Calculated properties

## Ca2AuSn in P4/mmm
r2SCAN results
absolute value of the nuclear quadrupole coupling constant of gold: 141 MHz
Au NQR frequency ν_NQR (highest line): 70.4 MHz

## NiIrIn2 in P4/mmm
r2SCAN results
absolute value of the nuclear quadrupole coupling constant of iridium: 111 MHz
Ir NQR frequency ν_NQR (highest line): 55.4 MHz

## LiIrTl2H6 in P-3m1
r2SCAN results
absolute value of the nuclear quadrupole coupling constant of iridium: 164 MHz
Ir NQR frequency ν_NQR (highest line): 81.8 MHz

## CaYPdAu in Amm2
r2SCAN results
absolute value of the nuclear quadrupole coupling constant of gold: 166 MHz
Au NQR frequency ν_NQR (highest line): 83.8 MHz

## Ba2AuIn4Ga3 in P-4m2
r2SCAN results
absolute value of the nuclear quadrupole coupling constant of gold: 143 MHz
Au NQR frequency ν_NQR (highest line): 71.5 MHz

## ZrIrPt2 in P4/mmm
r2SCAN results
absolute value of the nuclear quadrupole coupling constant of iridium: 110 MHz
Ir NQR frequency ν_NQR (highest line): 55.0 MHz
EFG V_zz (Pt): 4.94 ×10²¹ V/m²
asymmetry parameter of the electric field gradient at Pt: 0.81

## CaAu3Al7 in R-3c
r2SCAN results
absolute value of the nuclear quadrupole coupling constant of gold: 146 MHz
Au NQR frequency ν_NQR (highest line): 76.3 MHz

## Sr2IrCu3Sn4 in P-4m2
r2SCAN results
absolute value of the nuclear quadrupole coupling constant of iridium: 61.8 MHz
Ir NQR frequency ν_NQR (highest line): 30.9 MHz